amorphous InGaZnO4 of low density (4.75 g/cm³), O atom (bonded to 1 Ga and 2 Zn; to 1 In, 1 Ga and 1 Zn without the defect; 3.16 Å from the defect) at an O vacancy holding one H (charge -1; as H on metal; the missing O was bonded to 2 In and 1 Ga; nearest metals Ga at 1.9 Å, In at 2.0 Å, In at 3.1 Å, Zn at 3.1 Å and In at 3.8 Å); r²SCAN (remark: not checked against measurements; a learned potential made the glass; it may ionize in a larger cell; metals trap two of the electrons, and in HSE06 such forms are almost never as stable as charge +1; without the cell's charged background, about 0.2 eV higher per unit of positive charge; with the core hole its sign may differ); initial-state O 1s binding-energy shift (relative to its element's mean in the defect-free film): -0.52 eV; initial-state O 1s binding-energy shift (relative to the same atom without the defect): 0.10 eV